{"formula": "CoNi2Si6", "sg": "I4/mmm", "case": "ε_biax = -1% in the (110) plane", "xc": "DFT (r2SCAN)", "N(E) within ~0.2 eV of E_F [states/eV per atom]": 0.138}
{"formula": "VNbO4", "sg": "Cmmm", "case": "ε_biax = +2% in the (100) plane", "xc": "AM05", "N(E) within ~0.2 eV of E_F [states/eV per atom]": 0.661, "degree of spin polarisation around E_F [%]": 89.80, "largest single-site spin moment (m_max) [Bohr magnetons]": 1.681}
{"formula": "HfPtSe2Te2", "sg": "P2/m", "case": "at 2 GPa", "xc": "r2SCAN+D3(BJ)", "N(E) within ~0.2 eV of E_F [states/eV per atom]": 0.196}
{"formula": "In2GaAs2Sb", "sg": "P-3m1", "case": "ε_biax = -1.6% in the (0001) plane", "xc": "optB88-vdW", "N(E) within ~0.2 eV of E_F [states/eV per atom]": 0.480}